Simulation summary

According to PBEsol + Landauer transport, Ni at the Σ = 9 (221)[11̄0] symmetric tilt grain boundary in fcc Rh (substitutional at Rh site, 4.62 solute atoms/nm²) (remark: the same calculation in r2SCAN missed its lab check on pure metals' clean boundaries; what a magnetic solute adds depends strongly on the functional; the functionals differ on the solute's moment; may not be converged; its magnetic state is unsure) has a specific resistance of one spin channel alone (spin up) of 0.928 fΩ m² and a specific resistance of one spin channel alone (spin down) of 0.928 fΩ m².
At the LDA + Landauer transport level, cobalt replacing nickel at a Σ5 (210)[001] symmetrical tilt boundary in CsCl-structured NiAl (5.45 solute atoms/nm²) (remark: the same calculation in r2SCAN missed its lab check on pure metals' clean boundaries; the solute hardly binds there; the solute's site lies off the boundary plane; what a magnetic solute adds depends strongly on the functional; the functionals differ on the solute's moment; may not be converged; its magnetic state is unsure) shows a specific resistance of one spin channel alone (spin up) of 1.98 fΩ m² and a specific resistance of one spin channel alone (spin down) of 1.98 fΩ m².
At the PBEsol + Landauer transport level, Mn solute at the fcc Ir Σ3 (111)[11̄0] STGB (coherent twin) (substitutional at Ir site, 3.12 solute atoms/nm²) (remark: the same calculation in r2SCAN missed its lab check on pure metals' clean boundaries; what a magnetic solute adds depends strongly on the functional; may not be converged) shows a specific resistance of one spin channel alone (spin up) of 0.354 fΩ m² and a specific resistance of one spin channel alone (spin down) of 0.668 fΩ m².